Ga3Al2Zn2Ba in Cm by WC (remark: doubtful: it includes the strain energy of another functional's geometry) => energy of mixing from BaZn2Al5 and BaZn2Ga5 in the Immm structure -3.987 meV/atom
C54 TiSi2 in Fddd, Li substituting for Ti, 8.33% Li by DFT (PBEsol) => density of states within about 0.4 eV of the Fermi level 0.389 states/eV per atom
Al4Ni2RhIr in R-3m by r2SCAN meta-GGA => volume 12.7 Å³/atom
Cs2OsCl6 in Fm-3m by TASK => magnetic moment 0.22 μB/atom
InLa2Si2 in P4/mbm by DFT (PBEsol) => density of states within about 0.4 eV of the Fermi level 0.467 states/eV per atom
AlIrRuMo5 in Pmm2, neutral vacant Ir site, 32-site supercell by HSE06 hybrid DFT => density of states within about 0.4 eV of the Fermi level 0.553 states/eV per atom
ordered Cs0.2Rb0.8F in C2/m, neutral vacant F site (next to 1 Cs and 5 Rb), 30-site supercell by r²SCAN+D3(BJ) => net spin moment of the cell 1 μB, largest spin moment on one atom 0.027 μB
modified spinel magnesium orthosilicate, Bi incorporated on the Si sublattice, 1 of 4 replaced by HSEsol => theoretical widest gap near the Fermi level 3.026 eV, theoretical gap between filled and empty levels 1.104 eV, net spin moment of the cell 1 μB, largest spin moment on one atom 0.264 μB [experimental value: undoped Mg2SiO4 (forsterite, Pnma): band gap 8.4 eV (single crystal)]